Simulation summary

SiTeS (Ima2) by optPBE-vdW -> bulk modulus B<sub>0</sub> 12 GPa
rhombohedral CdSrAg<sub>2</sub>Cl<sub>6</sub> (R3) by PBEsol -> bulk modulus B<sub>0</sub> 42 GPa
cadmium thiogallate (Ga<sub>2</sub>CdS<sub>4</sub>) by PET-OMAD-S (machine-learned potential) -> bulk modulus B<sub>0</sub> 40 GPa
trigonal SnGeSSe<sub>3</sub> (P3m1) by rVV10 -> bulk modulus B<sub>0</sub> 36 GPa
hexagonal GaNi<sub>2</sub>Sb (P-6m2) by HSE06 -> bulk modulus B<sub>0</sub> 133 GPa
rhombohedral ZnNi<sub>2</sub>Y (R-3m) by HSE06 -> bulk modulus B<sub>0</sub> 92 GPa
tetragonal Al<sub>3</sub>Ni<sub>8</sub>B (P422) by MACE-MPA-0 (machine-learned potential) -> bulk modulus B<sub>0</sub> 155 GPa
monoclinic Al<sub>2</sub>Te<sub>2</sub>BrI (Cm) by rVV10 -> bulk modulus B<sub>0</sub> 17 GPa
tetragonal AlInBeSe<sub>4</sub> (I-4) by PET-OMAD-S (machine-learned potential) -> bulk modulus B<sub>0</sub> 44 GPa
monoclinic Hf<sub>3</sub>SrBaS<sub>8</sub> (Cm) by PBEsol -> bulk modulus B<sub>0</sub> 54 GPa
tetragonal GaTiSb (P4/nmm) by PBEsol -> bulk modulus B<sub>0</sub> 99 GPa
Mg3Sc4Hf (P4/mmm) by PBEsol -> bulk modulus B<sub>0</sub> 56 GPa